a TiFeIrGa(110) slab (F-43m) (6.3 Å thin film) was studied in PBEsol, where its total magnetic moment per atom equals 0.32 μB/atom. Within HISS, Hf2NiC (Cmcm) is found to have an electronic DOS in a window of about ±0.2 eV centered on the Fermi energy of 0.280 states/eV per atom.